Calculated properties

Calculations on one adsorbed F atom on an Cu(110) substrate with RPBE (remark: not checked against measurements) yield an adsorption energy from the free atom (negative if bound) of -3.933 eV. Calculations on one adsorbed Sb atom on an Mo(110) substrate with RPBE (remark: not checked against measurements) yield an adsorption energy from the free atom (negative if bound) of -4.126 eV. With r2SCAN+rVV10, we obtain for a single Co adatom on Co(0001) with a quarter monolayer of S (remark: this method missed its lab check on metal adatoms; the added element's arrangement is assumed) an adsorption energy from the free atom (negative if bound) of -4.557 eV. Calculations on a single Ru adatom on Bi-substituted W(110) (Bi in 1/4 of the top layer) with RPBE (remark: the same calculation in r2SCAN+rVV10 missed its lab check on metal adatoms; the adatom is metastable, as it's lower once it enters or rearranges the surface; probably depends on the cell's size; the added element's arrangement is assumed) yield an adsorption energy from the free atom (negative if bound) of -5.159 eV. Calculations on one adsorbed O atom on an Ni(111) substrate with r2SCAN+rVV10 (remark: not checked against measurements) yield an adsorption energy from the free atom (negative if bound) of -5.539 eV. With r2SCAN+rVV10, we obtain for a single Cu adatom on Sb-substituted Ru(0001) (Sb in 1/4 of the top layer) (remark: this method missed its lab check on metal adatoms; the slab's magnetism may be an artefact; the added element's arrangement is assumed) an adsorption energy from the free atom (negative if bound) of -3.210 eV. Calculations on a single Pt adatom on Pt(111) at −3% biaxial strain with RPBE (remark: the same calculation in r2SCAN+rVV10 missed its lab check on metal adatoms) yield an adsorption energy from the free atom (negative if bound) of -3.676 eV. With RPBE, we obtain for a single Ru adatom on Rh(111) with a quarter monolayer of Cl (remark: the same calculation in r2SCAN+rVV10 missed its lab check on metal adatoms; the adatom is metastable, as it's lower once it enters or rearranges the surface; functionals disagree on its spin; the added element's arrangement is assumed) an adsorption energy from the free atom (negative if bound) of -4.428 eV.